First-principles data

Calculations on Mo₂Ti₄C₃Sb₃ (space group C2/c, monoclinic) with r2SCAN yield an average Bader volume of Ti of 9.5 Å3, an average Bader volume of Mo of 14.1 Å3, an average Bader volume of C of 12.5 Å3 and an average Bader volume of Sb of 24.8 Å3.
With r2SCAN, we obtain for Mg3IrSn3 (space group P63/mmc) a DOS at E_F with SOC of 0.26 per eV per atom.
Calculations on AlIr₅Mg₂Si₂ (space group P4/mbm, tetragonal) with r2SCAN yield a Bader partial charge averaged over Mg sites of 1.67 e, a Bader partial charge averaged over Ir sites of -1.71 e, a Bader partial charge averaged over Al sites of 2.09 e and a Bader partial charge averaged over Si sites of 1.56 e.
With r2SCAN, we obtain for IrSrF₆ (space group P-1, triclinic) a bulk modulus B of 52 GPa.
Calculations on VAgNa₄Cl₈ (space group Cmmm, orthorhombic) with r²SCAN+U+rVV10 yield a formation energy from the elements of -1.7 eV atom⁻¹.
Calculations on C₁₈H₂₆CuN₄O₈S₂ (space group P-1, triclinic) with r²SCAN+rVV10 yield a shortest N–H bond length of 1.02 Å, a shortest H–C bond length of 1.08 Å, a shortest C–O bond length of 1.26 Å, a shortest N–C bond length of 1.32 Å, a NN C–C separation of 1.38 Å and a shortest O–S bond length of 1.45 Å.
Calculations on Ni₅B₂ (space group C2/c, monoclinic) with r2SCAN yield a width of the hyperbolic region of 0.00 eV and an interband ε_2 averaged over 800–2500 nm of 52.
With r2SCAN, we obtain for La3FeInS7 (space group P63) an electron band mass of 6.80 m_0.
Calculations on CH₂CoO₃ (space group R-3, rhombohedral) with r²SCAN+U+rVV10 shifted to the HSE06 gap yield a threshold energy for direct absorption of 1 per micrometer of 4.58 eV, a calculated onset–gap separation (E_onset − E_gap) of 0.19 eV, a threshold energy for direct absorption of 10 per micrometer of 6.09 eV, a 589 nm absorption coefficient due to k-conserving transitions of 0.00 per μm and a η_max of an ideal 0.5 μm thick solar cell (direct transitions only) of 0.0 %.
Calculations on Sn₂CoCa₂ (space group C2/m, monoclinic) with r2SCAN yield a calculated band gap with SOC of 0.00 eV.
Calculations on K2CaMgH6 (space group Fm-3m) with r²SCAN shifted to the HSE06 gap yield a threshold energy for direct absorption of 10 per micrometer of 5.26 eV, a 589 nm absorption coefficient due to k-conserving transitions of 0.00 per μm and a η_max of an ideal 0.5 μm thick solar cell (direct transitions only) of 0.0 %.
With r2SCAN, we obtain for Rh₉La₃P₂ (space group P-3m1, trigonal) a d ln M/d ln V of 4.12 and a B of 161 GPa.
With r2SCAN, we obtain for Pt₂PdNi₂Fe₂ (space group C2/m, monoclinic) a shear modulus of 65.6 GPa, a modulus of elasticity of 178 GPa, a Poisson coefficient of 0.36, a theoretical density of 13.1 g/cm3, a B of 207 GPa and a universal anisotropy index A^U of 1.1.
With r2SCAN, we obtain for SnZnAu₄Sc₂ (space group R-3m, rhombohedral) an ω_p of 4.81 eV, a square root of the mean-square Fermi velocity of 6.15 ×10⁵ m/s, a ρ_0λ product of 14.1 ×10⁻¹⁶ Ω m², a lowest Drude plasma frequency of 4.75 eV, a highest plasma frequency ω_p in any direction of 4.94 eV and a resistivity scaling figure of merit ρλ for the best axis of 13.3 ×10⁻¹⁶ Ω m².
With HSE06, we obtain for VMgCaF₆ (space group P-31c, trigonal) a calculated smallest direct gap of 3.89 eV.
Calculations on Zn₃Mg₅Sr₂ (space group Cmc2₁, orthorhombic) with r2SCAN yield a shortest Mg–Zn bond length of 2.80 Å and a shortest Sr–Zn bond length of 3.21 Å.
With r2SCAN, we obtain for TiHgTeO₆ (space group P-31c, trigonal) a zz component of the Ti electric-field-gradient tensor in its principal axis system of 2.51 ×10²¹ V/m², an asymmetry parameter η of the Ti EFG tensor of 0.00, a magnitude of e²qQ/h at the Ti site of 15.0 MHz, a highest-frequency Ti NQR line of 3.21 MHz, a zz component of the Te electric-field-gradient tensor in its principal axis system of 2.19 ×10²¹ V/m² and an asymmetry parameter η of the Te EFG tensor of 0.00.
Calculations on Sn₃InIr₄La₂ (space group P-4m2, tetragonal) with r2SCAN yield an unscreened plasma energy of the conduction electrons of 3.67 eV, a lowest of the three principal unscreened plasma energies of 2.83 eV, an energy of the lowest plasmon mode of 13.78 eV, a solar absorptance α_s (opaque) of 45 %, a T_lum (film thickness 10 nm) of 27 % and a width of the hyperbolic region of 0.00 eV.
Calculations on NdK₂IO₆ (space group Fm-3m, cubic) with r²SCAN shifted to the HSE06 gap yield a threshold energy for direct absorption of 10 per micrometer of 5.85 eV, a 589 nm absorption coefficient due to k-conserving transitions of 0.00 per μm and a η_max of an ideal 0.5 μm thick solar cell (direct transitions only) of 0.0 %.
Calculations on SrV2O6 (space group Pnma) with HSE06 yield a calculated smallest direct gap of 4.35 eV and a calculated band gap with SOC of 4.32 eV.
With r²SCAN+rVV10, we obtain for Rb2GeI2Cl2 (space group I4/mmm) a VBM-referenced center of mass of the occupied I 5p partial DOS of -1.79 eV, a 3p orbital population per Cl atom (occupied states) of 5.5 and a VBM-referenced center of mass of the occupied Cl 3p partial DOS of -3.60 eV.
Calculations on PbIBr (space group P3m1, trigonal) with HSE06 yield a calculated smallest direct gap of 3.17 eV, a calculated band gap with SOC of 2.39 eV and a calculated direct gap E_g,dir with spin-orbit coupling included of 2.39 eV.
With r2SCAN, we obtain for In₂Pt₇MgP₂ (space group I4/mmm, tetragonal) an ω_p of 3.89 eV, a square root of the mean-square Fermi velocity of 5.46 ×10⁵ m/s, a ρ_0λ product of 19.4 ×10⁻¹⁶ Ω m², a lowest Drude plasma frequency of 3.05 eV, a highest plasma frequency ω_p in any direction of 4.25 eV and a resistivity scaling figure of merit ρλ for the best axis of 16.5 ×10⁻¹⁶ Ω m².
Calculations on SrBiB₂O₆ (space group C2/c, monoclinic) with r2SCAN yield a formation energy from the elements of -2.3 eV atom⁻¹.